DFT results

## CuPdOSe (space group Cm)
LDA results
avg. NN distance at the Cu site (3 neighbors): 1.959 Å